Computed values

crystal, space group, method, enthalpy of formation [eV/atom], measured
triclinic Na2B2O4(OH)4·6H2O, P-1, r2SCAN+rVV10, -1.31, formation enthalpy -2114.2 kJ/mol for NaBO3(H2O)4 (298 K)